DFT results

PBEsol run on CaNbRh (space group P4/nmm), Zr substituting for Ca, 1 in 8 finished: density of states within about 0.4 eV of the Fermi level = 0.777 states/eV per atom
SevenNet-0 (machine-learned potential) run on La4Y2Sn3N2 (space group Imm2) finished: transverse speed of sound in a polycrystal = 1.259 km/s, elastic Debye temperature = 139.1 K
r2SCAN+D3(BJ) run on Al2CS (space group I-42d), (110) surface, 8.9 Å film finished: theoretical band gap = 1.36 eV
optB86b-vdW run on Hf3Ti3Ge2Si (space group P-62m), (10-10) surface, 12.1 Å film finished: work function = 3.94 eV
SOGGA11 run on CaTaAs2 (space group R-3m) finished: density of states within about 0.4 eV of the Fermi level = 0.447 states/eV per atom
HSE06 run on Ba3MgO (space group Pm-3m), S substituting for O, 1 in 8 finished: density of states within about 0.4 eV of the Fermi level = 0.782 states/eV per atom
r2SCAN run on ZrRhPdNi (space group Pmmm), Au substituting for Rh, 1 in 8 finished: density of states within about 0.4 eV of the Fermi level = 0.579 states/eV per atom, spin polarisation near the Fermi level = -27.07 %, largest spin moment on one atom = 0.264 μB
HSE06 run on (10-10)-oriented LaRhIn surface (space group P-62m), 13.1 Å film finished: theoretical band gap = 0.00 eV
EAM (force field) run on (110)-oriented Pd5Ag3 surface (space group Fmmm), 9.1 Å film finished: surface energy = 1.26 J/m2
AM05 run on NiV2S4 (space group C2/m) finished: density of states within about 0.2 eV of the Fermi level = 0.724 states/eV per atom
r2SCAN run on Ti2Ni3PdSi2Ge2 (space group C2) finished: density = 6.909 g/cm³, mean distance to the nearest neighbour = 2.362 Å, lattice constant a = 5.223 Å, lattice constant b = 10.22 Å, lattice constant c = 5.219 Å, β of the conventional cell = 91.20 °
N12 run on Sc2CrSbO8 (space group Cmmm), calcium substituting for scandium (Ca_Sc), 1 in 8 (remark: doubtful: it includes the strain energy of another functional's geometry) finished: substitution energy = 3.67 eV
r2SCAN run on BaB2VO6 (space group R-3), mercury substituting for boron (Hg_B), 1 in 8 finished: lattice constant a = 5.055 Å, lattice constant c = 16.85 Å, mean distance from the doped site to its 3 nearest neighbours = 2.226 Å, change in volume per atom = 5.433 %
WC run on Rb4TlF5 (space group I4), neutral thallium vacancy (V_Tl), 40-atom cell, from the pure elements (remark: doubtful: it includes the strain energy of another functional's geometry) finished: formation energy = 1.93 eV
HSE06 run on V3W4C2N5 (space group P3m1), silicon substituting for carbon (Si_C) (site 1 of 2), 16.7% Si finished: density of states within about 0.4 eV of the Fermi level = 0.239 states/eV per atom
HISS run on ZrCo2Ni4 (space group I4/mmm), (101) surface, 7.3 Å film finished: density of states within about 0.2 eV of the Fermi level = 0.342 states/eV per atom, spin polarisation near the Fermi level = -0.66 %, largest spin moment on one atom = 2.386 μB
HSE06 run on Cs2Ca2H2ClF3 (space group Fmmm) (remark: doubtful: the cell and its end members may not have kept one structure) finished: energy of mixing from CsCaHF2 and CsCaHCl2 in the P4/mmm structure = 33.63 meV/atom
mBEEF run on CaNiSb2 (space group P4/nmm), (100) surface, 4.3 Å film (remark: doubtful: it includes the strain energy of another functional's geometry) finished: surface energy = 0.58 J/m2
r2SCAN run on Hf4Zr3N7 (space group C2/m), neutral nitrogen vacancy (V_N) (site 4 of 4), 42-atom cell finished: mean outward shift of the defect site's first shell of neighbours = 0.032 Å, largest shift of a host atom = 0.046 Å
rVV10 run on (0001)-oriented Pd3In surface (space group P6_3/mmc), 9.1 Å film finished: work function = 5.08 eV
GAM run on In3Ga2N5 (space group Cm), neutral N interstitial, 30-atom cell (remark: doubtful: the moment doesn't fit the electron count, so bands are partly filled on this k-mesh) finished: theoretical widest gap near the Fermi level = 0.223 eV, theoretical gap between filled and empty levels = 0.000 eV
PBEsol run on (111)-oriented CuSn2 surface (space group Fm-3m), 14.8 Å film finished: surface energy = 0.59 J/m2
HSE06 run on BaPdP (space group P-6m2) (remark: doubtful: it includes the strain energy of another functional's geometry) finished: formation energy = -1.08 eV/atom
r2SCAN run on Ag2Cu2TeO6, (010)-oriented film, about 9 Å thick (on the ordered crystal's own axes), with Co for the outermost Cu finished: ionization energy = 5.07 eV
LDA run on MgIn2Se4 (space group P-42m), neutral indium vacancy (V_In), 28-atom cell, from the pure elements (remark: doubtful: it includes the strain energy of another functional's geometry) finished: formation energy = 3.66 eV
PBEsol run on Cr2Hf2C3 (space group C2/m) finished: volume = 11.3 Å³/atom
r2SCAN+rVV10 run on BaTiBi3 (space group P6_3/mmc), rubidium substituting for barium (Rb_Ba), 1 in 6 (remark: doubtful: it includes the strain energy of another functional's geometry) finished: substitution energy = 1.58 eV
HSE06 run on (10-10)-oriented Cs2ScCoBr6 surface (space group P-3m1), 19.7 Å film finished: electron affinity = 2.09 eV
r2SCAN+SOC run on Zr3W3Al2C4 (space group P3m1), tantalum substituting for zirconium (Ta_Zr) (site 2 of 3), 1 in 12 (remark: doubtful: it includes the strain energy of another functional's geometry) finished: substitution energy = 0.34 eV
r2SCAN run on FeIrB, (100)-oriented film, about 8 Å thick (on the ordered crystal's own axes), with Ru for the outermost Fe finished: work function = 4.89 eV
HSE06 run on BaCu2Al (space group R-3m) finished: density of states within about 0.2 eV of the Fermi level = 0.442 states/eV per atom, mean Fermi velocity = 6.601 10⁵ m/s
PBEsol run on Ti6AuAs2 (space group P-62m) finished: density of states within about 0.2 eV of the Fermi level = 0.703 states/eV per atom, shear modulus (Hill average) = 74.05 GPa, Young's modulus (Hill average) = 190.5 GPa, elastic constant C11 = 254.0 GPa, elastic constant C12 = 111.3 GPa, elastic constant C13 = 104.0 GPa